formula, symmetry, system, theory, remark, result
beta-Ga2O3, C2/m, "Y on Ga's site, on the 4i site with 6 O neighbours at a mean 2.00 Å, with the pure elements as reservoirs", hybrid DFT (HSE06), a hybrid suits this metal reservoir poorly; not checked against measurements, "formation energy with the Fermi level at midgap -3.52 eV; defect charge state q (EF at midgap) 0.00 e; formation energy (charge 0, Fermi level at VBM) -3.52 eV"
In2O3 in the amorphous phase, -, "In atom (bonded to 5 O at 2.08 to 2.23 Å) (the higher in coupling of 2 such), defect-free, quenched sample 4", r2SCAN with semicore states, "such values missed their lab check, which had only other elements; a learned potential made the glass", indium-115 quadrupolar coupling C_Q 93 MHz